Simulation summary

According to DFT-PBE, ZrTiO4 [Pmn21, #31] (-1.5% biaxial strain in the (001) plane) has an a of 3.094 Å, a b-axis lattice constant of 9.397 Å, a cell length c of 4.843 Å, a density of 4.790 g/cm³, a mean nearest-neighbor separation of 2.002 Å and a distance from titanium to the closest atom in its first coordination shell of 1.945 Å. As measured, unstrained ZrTiO4 (orthorhombic, Pbcn) has a density of 5.15 g/cm³ (theoretical density from unit cell). At the DFT-PBE level, La2RuScO6 [P4/mmm, #123] (at 3 GPa) shows a total magnetic moment per atom of 0.09 Bohr magnetons per atom. At the DFT-PBE level, Al2ZrO5 [Cmcm, #63] (+1.12% shear strain between [100] and [001]) shows a computed minimum direct band gap of 5.024 eV. At the DFT-r2SCAN level, a 2D slab of HfTaSe2Te2 (+4% uniaxial strain along a shortest lattice vector) (remark: doubtful) shows an E_vac − EF of 4.49 eV. According to SevenNet-0 (machine-learned potential), LuYO2F2 [R3m, #160] has a bulk modulus K of 136 GPa. According to DFT-PBEsol, 2H-SiC [P63mc, #186] (+0.75% shear strain between [1-100] and [0001]) has a mean nearest-neighbor separation of 1.883 Å, a distance from silicon to the closest atom in its first coordination shell of 1.882 Å and a first-shell Si bond distance (max.) of 1.898 Å. According to DFT-PBE, NiAl3 [Cmmm] has a computed bandgap of 0.00 eV. Experiment gives NiAl3 (Pnma) a band gap of 0 eV (metallic, no gap). According to DFT-r2SCAN, BiSbSTe2 [Pm, #6] has a computed bandgap of 0.44 eV. According to PET-MAD-S 1.6 (machine-learned potential), CuPt-ordered Ga2PAs [R3m] has a mean atomic volume of 21.6 A^3/atom. At the PBE+D3(BJ) level, WV2ReS8 [P-6m2, #187] shows an electronic density of states near the Fermi level (within about 0.4 eV) of 0.500 states/eV per atom, a spin polarization near the Fermi level of -6.07 % and a maximum spin magnetic moment on a single atom of 0.474 μB. At the MACE-MPA-0 (machine-learned potential) level, Ba2TiNbO6 [P4/mmm, #123] (at 10 GPa) shows a lowest optical phonon frequency at Γ (imaginary shown as negative) of 102.6 cm-1. According to DFT-PBE, NbTiSiGe [Pmmm, #47] has a mean atomic volume of 16.0 A^3/atom. According to DFT-PBEsol, CrNbAs2Cl2 [P2/m, #10] has an enthalpy of formation of -0.47 eV/atom. According to DFT-PBE, Tb2Fe12P7 [P-6, #174] has an a of 8.958 Å and a cell length c of 3.647 Å. According to DFT-PBEsol, Be2Zn3S4Se [R3m, #160] has a static dielectric constant of 8.7. According to DFT-PBEsol, Rb4PCl [P-6m2, #187] (at 2 GPa) has an a of 5.528 Å, a cell length c of 7.012 Å, a density of 3.654 g/cm³, a mean nearest-neighbor separation of 3.240 Å, a distance from phosphorus to the closest atom in its first coordination shell of 3.192 Å and a first-shell P bond distance (max.) of 3.602 Å.